Q: What does r2SCAN meta-GGA give for monoclinic KH₃FPO₄ (space group P2₁/c)?
A: The slope of E_g versus pressure is 155 meV/GPa, the computed dE_g/d ln V is -3.35 eV, the computed hydrostatic deformation potential of the lowest direct gap (dE/d ln V) is -3.35 eV and the modulus of hydrostatic compression is 21.5 GPa.

Q: What does r2SCAN meta-GGA give for La2TiVN5 (space group Cmc21)?
A: The slope of E_g versus pressure is -18.2 meV/GPa, the computed dE_g/d ln V is 2.57 eV, the computed hydrostatic deformation potential of the lowest direct gap (dE/d ln V) is 3.04 eV and the modulus of hydrostatic compression is 141 GPa.